Simulation summary

PBEsol on HSE06 geometries run on zinc blende Si₀.₅Ge₀.₅, copper incorporated on the silicon sublattice, an ordered alloy, charge 0, spin 1/2, about Cs symmetry, nucleus: Cu with 4 Ge at 2.33 to 2.39 Å, part of the defect, 2.39 Å from the atom with the most spin (remark: transition-metal guests' couplings missed their lab check; not the lowest state that a search found; not HSE06's ground state; probably depends on the cell's size; a mean over unlike nuclei or directions; sensitive to the k-mesh; much of the isotropic part may be the PAW potential's error; rough, as it's sensitive to the k-mesh; the orbital term is left out, and may be large) finished: ⁶³Cu isotropic hyperfine constant = -12.1 MHz
r2SCAN + Boltzmann transport with a constant mean free path run on Mo3Al2C in P4132, r2SCAN structure (remark: this method missed its lab check) finished: effective carrier density derived from the magnitude of the averaged Hall coefficient at 295 K = 0.704 ×10²² cm⁻³, μ_Hall/ℓ (T = 295 K, MFP ℓ in nm) = 3.72 cm² V⁻¹ s⁻¹
r2SCAN+rVV10 run on (010) 180° DW in polar Pca21-phase HfO₂, with the tetragonal pattern kept and the polar layers in register (remark: not checked against measurements) finished: calculated band gap (of a single domain, on the supercell's k-mesh) = 4.98 eV, calculated band gap (with the walls, on the supercell's k-mesh) = 4.86 eV, valence band edge relative to the single-domain value = 0.14 eV, CBO relative to a single domain = 0.02 eV
HSE06 run on elemental silicon, vacancy complexed with a vacancy, charge +1, spin 1/2, about C2h symmetry, nucleus: Si with 4 Si at 2.35 to 2.38 Å, 3.81 Å from the atom with the most spin, mean of 4 alike (remark: the ground state is unsure; not the lowest state that a search found; the isotropic part lacks core polarization) finished: ²⁹Si Fermi contact term = -15.5 MHz, b(²⁹Si) (A∥ = a + 2b) = -1.59 MHz
r2SCAN run on interstitial H in loosely packed, low-density amorphous InGaZnO₄ (5.53 g/cm³), q = -1, H–Zn = 1.64 Å, H–Ga = 2.05 Å, nearest O at 2.62 Å from H (remark: a learned potential made the glass; this method's wavenumbers just missed their lab check) finished: top harmonic frequency among the H vibrations = 1373 cm⁻¹, Bader charge of H = -0.44 e
PBEsol run on polar orthorhombic (Pca21) ZrO2, (011) film at 0% biaxial strain, single domain, axis 1 the long one and 3 along the polarization as counted from fluorite (remark: not checked against measurements) finished: e33 = -1.57 C/m², e31 = -1.57 C/m², e32 = -1.81 C/m², e15 = -0.26 C/m², e24 = 0.78 C/m²
harmonic transition-state theory on rev-vdW-DF2 run on SiBrCH₃(a) → SiCH₃(a) + Br(a) on the Si-terminated (10-12) face of TaSi₂ (remark: this method missed its lab check on barriers) finished: log10 k_fwd (s⁻¹) at 200 °C = 11.4, log10 k_fwd (s⁻¹) at 300 °C = 11.6, log10 k_fwd (s⁻¹) at 400 °C = 11.8, 300 °C reverse rate constant per site at unit coverages, log10(k/s⁻¹) = 4.6
rev-vdW-DF2 run on decomposition of chemisorbed or physisorbed CH₃C(CH)CH₂ to surface-bound CH₃C(CH)CH and H on Al/Ir-terminated IrAl(110) (remark: not checked against measurements) finished: energy of reaction with all species adsorbed separately = -0.27 eV
B3LYP-D4/C-PCM run on intermediate in the aqueous cleavage of the Si-N bond of Si(OH)3-NHSi(OH)3 (a cluster model of silicon nitride) by acid hydrolysis with H3O⁺, 3 further explicit waters, etchant at 1 mol/L, associative path; at this point: adduct finished: length of the Si–N bond to the leaving group = 1.978 Å
PBEsol run on Zr₄Al₃ in P6/mmm, Zr_Al–V_Al defect complex (remark: the same calculation in r2SCAN missed its lab check on diffusion in compounds; a lower path may exist) finished: activation energy for migration along [001] = 5.74 eV, E_a of diffusion along [001], formation energy included, stoichiometric material at 300 °C = 8.29 eV
B2GP-PLYP-D3(BJ)//ωB97X-D3(BJ) run on the gas-phase ion-pair formation e⁻ + SiEtCl3 → SiCl3⁻ + C2H5⁺ + e⁻ (remark: not checked against measurements) finished: thermochemical onset at 0 K = 9.05 eV
ωB97M-V//ωB97X-D3(BJ) run on PI⁺ formation from gas-phase POI (e⁻ + POI → PI⁺ + O + 2e⁻) (remark: not checked against measurements) finished: thermochemical onset at 0 K = 14.93 eV
transition-state theory on r2SCAN+rVV10 run on otherwise H-covered 4H-SiC(11-20), reaction NH2* → NH* + H* (decomposition of an adsorbed fragment; the group's H moves to a surface C atom that is bonded to its site) at two bonded surface atoms (Si-NH2 and bare C), 1.07 nm² cell (remark: this method missed its lab check on barriers) finished: log10 of k in 1/s for the activated step at a temperature of 1100 °C = 5.1, log10 of k in 1/s for the activated step at a temperature of 1350 °C = 6.3, log10 of k in 1/s for the activated step at a temperature of 1600 °C = 7.1
r2SCAN run on amorphous oxide of In and Ga in the atomic ratio 3:1, O atom (bonded to 3 In at 2.07 to 2.25 Å), pristine, quenched model 4 (remark: such values missed their lab check; a learned potential made the glass) finished: ¹⁷O C_Q = -3.23 MHz, electric-field-gradient (EFG) asymmetry η = 0.74
ωB97M-V//ωB97X-D3(BJ) run on gas-phase dissociation Ru(C2Me2)(CO)3⁺ → Ru(C2Me2)(CO)2⁺ (rearranged) + CO, C2Me2: 2-butyne (remark: not checked against measurements; far from the other functionals) finished: dissociation energy at 0 K = 1.31 eV
r2SCAN-D4//ωB97X-D3(BJ) run on gas-phase dissociative ionization e⁻ + MeCN → CH2CN + H⁺ + 2 e⁻, parent molecule: acetonitrile finished: thermochemical onset at 0 K = 17.40 eV
transition-state theory on rev-vdW-DF2//r2SCAN+rVV10 run on bare Ru(0001), reaction Si(nPr)(OMe)3 → Si(nPr)(OMe)2* + OMe* (Si(nPr)(OMe)3 = trimethoxy(propyl)silane), 1.01 nm² cell, gas at 10 Pa (remark: this method missed its lab check on sticking probabilities; the product can fall back, so it assumes a further step that takes 1 s) finished: log10 of the site-normalised net rate (s⁻¹) at 150 °C, parallel reactions not considered = 4.3, log10 of the site-normalised net rate (s⁻¹) at 250 °C, parallel reactions not considered = 1.7, log10 of the site-normalised net rate (s⁻¹) at 350 °C, parallel reactions not considered = -1.3, log10 of the site-normalised net rate (s⁻¹) at 450 °C, parallel reactions not considered = -3.4
PBE0-D3(BJ) run on gas-phase reaction Zr(tBu)Cl3 → ZrHCl3 + Me2C=CH2 finished: imaginary frequency of the transition state (absolute value) = 332 cm⁻¹, breaking C-H bond length in the transition state = 1.763 Å, breaking Zr-C bond length in the transition state = 2.574 Å, internuclear distance of the partially formed Zr-H bond in the activated complex = 1.839 Å
r2SCAN run on D024 TiPt₃, r2SCAN-relaxed structure finished: Sharvin conductance per unit area through the (0001) plane = 0.126 ×10¹⁵ S/m², Sharvin conductance per unit area through the (10-10) plane = 0.0860 ×10¹⁵ S/m², Sharvin conductance per unit area through the (11-20) plane = 0.0860 ×10¹⁵ S/m², Sharvin conductance per unit area through the (10-11) plane = 0.101 ×10¹⁵ S/m²
PBE0-D3(BJ) on r2SCAN+rVV10 geometries run on AlN (amorphous), reaction Al-N + HCl → Al-Cl + H-N of one molecule with one Al-N bond, one scissile bond of 1.85 Å picked for a low-energy TS, attacked Al centre bearing 4 N, departing N bearing 4 Al at 88°, 92° and 113° to the scissile bond (remark: a learned potential made the glass; the molecule falls apart with no barrier; the attacked bond doesn't fully break) finished: calculated HOMO–LUMO gap of the product cell at Γ = 4.39 eV
r2SCAN+rVV10 run on rearranged F-containing amorphous SiO₂ after replacement of 4.1 O/nm² with 2 F each, reaction O(surface) + 2 HF(g) → 2 F(surface) + H2O(g), simulation cell with a 1.45 nm² cross-section parallel to the surface (remark: not checked against measurements; a rebuilt layer, which a real surface needn't reach; one patch of a glass that a learned potential made) finished: mean reaction energy between zero coverage and this coverage = -1.01 eV, mean energy of reaction for raising the coverage from 2.8 per nm² to this value = -0.82 eV
LDA on PBEsol geometries run on titanium in P6₃/mmc, random substitution of titanium by phosphorus, concentration of 6.2 per 100 host sites (remark: many defects may have changed form on relaxing; a cell changed shape, which a film might not allow) finished: DOS at E_F = 1.1 states/(eV atom)
HISS run on zinc-blende GaAs in F-43m, P on Ga's site, net spin 0 μB at charge +2 and 1 μB at charge +1 (remark: from an extrapolated curve; such barriers missed their lab check, and real ones can be far lower) finished: classical barrier to electron trapping by the defect in charge state +2, from configuration-coordinate curves = 0.55 eV
PBEsol run on rock-salt NbC in Fm-3m (remark: not checked against measurements) finished: combined area of the spin-up and spin-down Fermi surfaces = 43.2 Å⁻², Fermi velocity averaged over the Fermi surface = 8.31 ×10⁵ m/s, DOS at E_F = 0.357 states/(eV atom)